| formula | system | method | remark | log10 of the high-pressure-limit rate constant (cm³ molecule⁻¹ s⁻¹) at 100 °C | log10 of the high-pressure-limit rate constant (cm³ molecule⁻¹ s⁻¹) at 200 °C | log10 of the high-pressure-limit rate constant (cm³ molecule⁻¹ s⁻¹) at 300 °C | log10 of the high-pressure-limit rate constant (cm³ molecule⁻¹ s⁻¹) at 400 °C |
|---|---|---|---|---|---|---|---|
| gas-phase ligand-exchange reaction Pt(CH₃)₂(CO)₂ + SiH₃N(CH₃)₂ → Pt(N(CH₃)₂)(CH₃)(CO)₂ + SiH₃CH₃ | - | transition-state theory with Eckart tunneling on ωB97M-V//ωB97X-D3(BJ) | not checked against measurements | -43.6 | -38.0 | -34.4 | -31.7 |
| gas-phase protolysis Mo(N(CH3)2)4 + (CH3)3CNH2 → Mo((CH3)3CNH)(N(CH3)2)3 + HN(CH3)2 | - | transition-state theory with Eckart tunneling on r2SCAN-D4//ωB97X-D3(BJ) | the same calculation in ωB97M-V missed its lab check on rates; part of the path wasn't followed, so the barrier may be higher | -26.8 | -24.5 | -22.9 | -21.8 |
| the gas-phase ligand exchange MoF5 + SiH2Cl2 → MoHF4 + SiHCl2F | - | transition-state theory with Eckart tunneling on CCSD(T)//ωB97X-D3(BJ) (ωB97X-V for some structures) | not checked against measurements; its basis overbinds saddles with such heavy atoms, so the barrier is probably too low | -20.7 | -19.5 | -18.8 | -18.2 |
| gas-phase reaction ZrCl₂F₂ + HF → ZrClF₃ + HCl | - | transition-state theory with Eckart tunneling on r2SCAN-D4//ωB97X-D3(BJ) | the same calculation in ωB97M-V missed its lab check on rates; overstated, as the saddle lies below the reactants | -10.4 | -10.9 | -11.2 | -11.5 |
| gas-phase silyl group transfer between ReCl₅ and SiH₄ producing Re(SiH₃)Cl₄ and HCl | - | transition-state theory with Eckart tunneling on PBE0-D3(BJ)//ωB97X-D3(BJ) | not checked against measurements; strong spin-orbit coupling is left out | -24.3 | -21.8 | -20.1 | -18.9 |
| gas-phase protolysis TaH3Cp2 + CH3SH → TaH2(CH3S)Cp2 + H2 | - | transition-state theory with Eckart tunneling on PW6B95-D3(BJ)//ωB97X-D3(BJ) | the same calculation in ωB97M-V missed its lab check on rates | -29.9 | -26.6 | -24.4 | -22.9 |
| the gas-phase protolysis Pt(CH3)2(cod) + CH3CH2OH → Pt(CH3CH2O)(CH3)(cod) + CH4 | cod: 1,5-cyclooctadiene | transition-state theory with Eckart tunneling on ωB97M-V//ωB97X-D3(BJ) | this method missed its lab check on rates | -32.5 | -29.1 | -26.8 | -25.1 |
| bimolecular gas-phase insertion step SiHCl + RhCl₃ → Rh(SiHCl₂)Cl₂ | - | transition-state theory with Eckart tunneling on ωB97M-V//ωB97X-D3(BJ) | this method missed its lab check on rates; in ωB97M-V at 300 °C it's limited by collisions, so only an upper bound; a ground state's spin is unsure; overstated, as the saddle lies below the reactants; may be far slower at low pressure | -9.5 | -9.5 | -9.4 | -9.4 |
| gas-phase reaction SiH₂F₂ + H₂ → SiH₃F + HF | - | transition-state theory with Eckart tunneling on ωB97M-V//ωB97X-D3(BJ) | this method missed its lab check on rates | -45.7 | -38.6 | -33.9 | -30.6 |
| gas-phase reaction SiH₂Cl₂ + CH₃C(O)OH → SiH₂ClOC(CH₃)(O) + HCl | - | transition-state theory with Eckart tunneling on ωB97M-V//ωB97X-D3(BJ) | this method missed its lab check on rates | -22.2 | -20.7 | -19.7 | -19.0 |
| gas-phase reaction MoF₅ + CH₃OH → Mo(CH₃O)F₄ + HF | - | transition-state theory with Eckart tunneling on ωB97M-V//ωB97X-D3(BJ) | this method missed its lab check on rates; overstated, as the saddle lies below the reactants | -12.1 | -12.6 | -12.9 | -13.1 |
| the gas-phase protolysis SiBr4 + CH3CH(CH3)OH → SiBr3OCH(CH3)2 + HBr | - | transition-state theory with Eckart tunneling on r2SCAN-D4//ωB97X-D3(BJ) | the same calculation in ωB97M-V missed its lab check on rates; part of the path wasn't followed, so the barrier may be higher | -21.5 | -20.2 | -19.4 | -18.8 |
| bimolecular gas-phase insertion step SiHCl + SiCl(CH₃)₃ → CH₃SiHClSiCl(CH₃)CH₃ | - | transition-state theory with Eckart tunneling on r2SCAN-D4//ωB97X-D3(BJ) | the same calculation in ωB97M-V missed its lab check on rates; may be far slower at low pressure | -20.8 | -19.6 | -18.8 | -18.2 |
| gas-phase protolysis Pt(CH3)CpCl2 + HCl → PtCpCl3 + CH4 | - | transition-state theory with Eckart tunneling on ωB97M-V//ωB97X-D3(BJ) | this method missed its lab check on rates | -36.4 | -31.4 | -28.1 | -25.8 |
| gas-phase reaction of Hf(N(CH₃)₂)4 with SiH₂Cl₂ to form Hf(N(CH₃)₂)3(SiHCl₂) and HN(CH₃)₂ | - | transition-state theory with Eckart tunneling on r2SCAN-D4//ωB97X-D3(BJ) | not checked against measurements; part of the path wasn't followed, so the barrier may be higher | -23.7 | -22.1 | -21.0 | -20.2 |
| gas-phase ligand redistribution reaction SiH(CH₃)₂(N(CH₃)₂) + AlH₃ → SiH₂(CH₃)(N(CH₃)₂) + AlH₂(CH₃) | - | transition-state theory with Eckart tunneling on r2SCAN-D4//ωB97X-D3(BJ) | not checked against measurements | -20.5 | -19.3 | -18.4 | -17.8 |
| gas-phase reaction Ta(CH₃)₂(NH₂)Cl₂ + NH₃ → Ta(CH₃)(NH₂)₂Cl₂ + CH₄ | - | transition-state theory with Eckart tunneling on PW6B95-D3(BJ)//ωB97X-D3(BJ) | the same calculation in ωB97M-V missed its lab check on rates | -21.9 | -20.4 | -19.2 | -18.4 |
| gas-phase reaction RuCp2 + SiCl(OSiH3)3 → RuCpCl + Si(OSiH3)3(cyclo[CHCHCHCHCH]) | second reactant: a molecular model of a chloride; surface modeled: silica | transition-state theory with Eckart tunneling on r2SCAN-D4//ωB97X-D3(BJ) | not checked against measurements | -46.5 | -40.1 | -35.9 | -32.8 |
| gas-phase ligand exchange TaH3Cp2 + Al(CH3)3 → TaH3(CH3)Cp + Al(CH3)2Cp | - | transition-state theory with Eckart tunneling on PBE0-D3(BJ)//ωB97X-D3(BJ) | not checked against measurements | -37.2 | -32.6 | -29.6 | -27.5 |
| the gas-phase protolysis IrCl3 + HCOOH → Ir(HCOO)Cl2 + HCl | - | transition-state theory with Eckart tunneling on PW6B95-D3(BJ)//ωB97X-D3(BJ) | the same calculation in ωB97M-V missed its lab check on rates; overstated, as the saddle lies below the reactants; strong spin-orbit coupling is left out | -14.9 | -14.8 | -14.7 | -14.6 |
| the gas-phase abstraction Mo(PhMe)2 + H → Mo(cyclo[C(CH2)CHCHCHCHCH])(PhMe) + H2 | - | transition-state theory with Eckart tunneling on PBE0-D3(BJ)//ωB97X-D3(BJ) | not checked against measurements | -12.8 | -12.3 | -12.0 | -11.7 |
| the gas-phase ligand exchange ReF6 + Zn(C2H5)2 → Re(C2H5)F5 + Zn(C2H5)F | - | transition-state theory with Eckart tunneling on r2SCAN-D4//ωB97X-D3(BJ) | not checked against measurements; strong spin-orbit coupling is left out | -19.4 | -18.6 | -18.0 | -17.6 |
| vapor-phase conversion of MoF₅ to Mo(N(CH₃)₂)F₄ by protonolysis with HN(CH₃)₂ (byproduct HF) | - | transition-state theory with Eckart tunneling on PBE0-D3(BJ)//ωB97X-D3(BJ) | the same calculation in ωB97M-V missed its lab check on rates; overstated, as the saddle lies below the reactants | -13.0 | -13.4 | -13.6 | -13.7 |
| gas-phase reaction Cu(acac)2 + Al(C₂H₅)₃ → Cu(C₂H₅)(acac) + Al(C₂H₅)₂(acac) | acac: acetylacetonate | transition-state theory with Eckart tunneling on r2SCAN-D4//ωB97X-D3(BJ) | not checked against measurements; a far lower saddle may exist; overstated, as the saddle lies below the reactants | -14.7 | -15.2 | -15.4 | -15.5 |